Compound & Space group & Theory & Remark & Electron effective mass [mₑ] \\
\hline
monoclinic ordered AuGaS0.5Se1.5 & C2 & AM05 & - & 0.11 \\
monoclinic AlVO4 (aluminium vanadate) & C2/m & HSE12 & doubtful & 2.74 \\
monoclinic Cs2KSc3Te6 & C2/m & DFT (r2SCAN) & doubtful & 0.64 \\
Cs2ZnSiTe4 & I-42m & DFT (r2SCAN) & - & 0.44 \\
monoclinic Ag2HgSiOTe3 & Cm & DFT (PBEsol) & doubtful: the gap is so narrow that the bands may be inverted & 0.11 \\
rhombohedral ordered Cd0.2Hg0.4Zn0.4S & R3m & HISS+SOC & - & 0.16 \\
monoclinic Li2ThSnSe4 & P2/m & DFT (PBEsol) & - & 0.68 \\
YCuTeS & Cm & hybrid DFT (HSE06) & - & 0.70 \\
trigonal ScGa4AlN6 & P3m1 & DFT (r2SCAN) & - & 0.25 \\
Ba2BO3Br & P321 & DFT (r2SCAN) & - & 0.52 \\
W2S3Te & Imm2 & vdW-DF-C09 & - & 0.41 \\
monoclinic Ga2SSeTe & Cm & DFT (PBEsol) & - & 0.15 \\
rhombohedral ordered Cd0.2Zn0.8O & R3m & DFT (r2SCAN) & - & 0.14 \\
orthorhombic ordered Rb0.5Na0.5Mg0.25Zn0.75As & Fmm2 & DFT (r2SCAN) & - & 0.11 \\
Cd2HgBe2Se5 & R3m & DFT (PBEsol) & - & 0.08 \\
rhombohedral MgPb5ZnTe7 & R3m & DFT (r2SCAN) & - & 0.61 \\